Computed values

compound & space group & case & functional & remark & result \\
\hline
gaseous SiCpMe & - & name: (cyclopentadienyl)(methyl)silicon & ωB97X-D3(BJ) & - & zero point energy (ZPE) 3.282 eV \\
acid–base equilibrium [Pd(NH3)3(H2O)]²⁺ ⇌ H⁺ + [Pd(NH3)3(OH)]⁺ in aqueous medium & - & - & r2SCAN-D4/SMD//B3LYP-D4 with no outer waters and a literature proton hydration energy & the same calculation in ωB97M-V/SMD missed its lab check; the method's mean absolute error on like measurements is 4.0 log units & negative base-10 logarithm of the acid dissociation constant at 25 °C 5.1 \\
monoclinic zirconium(IV) oxide & P21/c, no. 14 & Ge atom occupying a Zr lattice site & r2SCAN with HSE06 band edges & a further charge may be stable & lowest stable net charge -2 e \\
a-HfO2 (6.7 OH/nm²) & - & reaction [C6H13S]* + HfCl4 → Cl* + [C6H13S]HfCl3 at a full inhibitor layer of hexanethiol (bound by HexSH + OH* → C6H13S* + H2O; 4.2 per nm²), 1.19 nm² supercell, gas pressure 10 Pa & transition-state theory on ωB97M-V//r2SCAN+rVV10 & not checked against measurements; in the adsorbed product the ligand only bridges to the surface; one patch of a glass that a learned potential made; other bonds change too; the separated products may be too high; with estimated vibrations & Arrhenius desorption energy E_des of the gaseous product, T = 250 °C 1.12 eV; common logarithm of k_des in s⁻¹ for the volatile product at 250 °C 9.7 \\
AlH(CH3)2Cl* + Ti(CH3)Cl2* -> Al(CH3)2Cl* + TiH(CH3)Cl2* on γ-TiAl(110) with Al termination & - & - & r2SCAN+rVV10//rev-vdW-DF2 & the same calculation in rev-vdW-DF2 missed its lab check; a bond is so stretched that an adsorbate may be little more than its pieces; the energy of spin polarization is rev-vdW-DF2's; the saddle is only one stage's, and another may be higher; the barrier may be far too high, as the path may not begin at the reactant's lowest pose; the path may not begin at the reactant's pose; DFT didn't follow the whole path; the slab's lower magnetic state isn't used & Ea relative to separately adsorbed reactants 0.34 eV \\
otherwise H-covered Si(001)-(2×1) with an in-plane strain of −3.0% & - & reaction Cl* + H* → HCl(g) (recombinative desorption) with one atom from each of two neighbouring top atoms that aren't dimerised (SiH-Cl and SiH-H), cell cross-section 2.22 nm² parallel to the surface & ωB97M-V//r2SCAN+rVV10 & not checked against measurements & energy change of reaction, final state = separated products 0.93 eV; reaction energy ΔE before by-product desorption, products adsorbed 0.78 eV; energy needed to release the adsorbed product into the gas phase 0.14 eV \\
amorphous InGaZnO4 cooled from the melt at 3 K/ps & - & Zn atom (bonded to 5 O at 2.00 to 2.27 Å), quenched structure 4, no defects & r2SCAN with semicore states & such values missed their lab check; a learned potential made the glass & ⁶⁷Zn NQCC (C_Q) -22.5 MHz \\
the gas-phase protolysis Ir(acac)(cod) + HI → Ir(cod)I + Hacac & - & Hacac: acetylacetone (enol), acac: acetylacetonate, cod: 1,5-cyclooctadiene & PW6B95-D3(BJ)//ωB97X-D3(BJ) & the same calculation in ωB97M-V missed its lab check on transition metals' reaction enthalpies & H(products) − H(reactants) at 298 K 33.7 kJ mol⁻¹ \\
4H-carborundum & - & P–O complex (P_Si–O_i), 4H polytype, charge 0, spin 1/2, on the hexagonal site of Si, about Cs symmetry, nucleus: O with 1 C at 1.41 Å and 1 P at 1.59 Å, part of the defect, 1.59 Å from the atom with the most spin & HSE06 hybrid DFT & this charge is never the stable one & Fermi contact hyperfine coupling a_iso of ¹⁷O -67.4 MHz; electron–nuclear dipolar coupling constant T for ¹⁷O (A∥ = A_iso + 2T) -1.49 MHz; eQV_zz/h at the ¹⁷O nucleus -9.73 MHz; asymmetry parameter η 0.43; Voronoi spin population of the atom 0.017 electrons; PAW-sphere s spin population of the atom 0.007 electrons \\
amorphous ternary oxide containing gallium and zinc in a mole ratio of 2 to 1 & - & H atom (neighbours Zn at 1.75 Å (which has 3 O), Ga at 1.88 Å (4 O); nearest O at 2.55 and 2.59 Å; H at 1.77 Å) with the most spin in its sphere at an O vacancy holding two H (charge +1; as two H on metals; the missing O was bonded to 2 Ga and 1 Zn; nearest metals Zn at 1.8 Å, Ga at 1.9 Å, Ga at 2.2 Å, Ga at 3.0 Å and Ga at 3.3 Å) & r2SCAN meta-GGA & a learned potential made the glass; the structure isn't a minimum in HSE06; this form is never the stable one in HSE06 & one-third of the trace of the ¹H hyperfine tensor 690 MHz; ¹H hyperfine interaction along the principal axis of weakest coupling 685 MHz; second-strongest principal hyperfine coupling to the hydrogen-1 nucleus 689 MHz; principal hyperfine parameter Aii of ¹H (largest in magnitude) 695 MHz \\
Br-transfer step from adsorbed AlBr2 to the Mo(111) surface, AlBr2* → AlBr* + Br* & - & - & optB88-vdW//rev-vdW-DF2 & this method puts whole depositions too far uphill & energy of reaction with all species adsorbed separately -0.45 eV \\
free pair of neutral chlorine and lead atoms & - & energetically lowest electronic state obtained & scalar-relativistic r2SCAN & - & energy gap between the two lowest electronic configurations found at 0.3 Å 0.23 eV; energy gap between the two lowest electronic configurations found at 0.35 Å 0.75 eV; energy gap between the two lowest electronic configurations found at 0.4 Å 0.61 eV; energy gap between the two lowest electronic configurations found at 0.45 Å 0.40 eV; energy gap between the two lowest electronic configurations found at 0.5 Å 0.63 eV; energy gap between the two lowest electronic configurations found at 0.6 Å 0.22 eV \\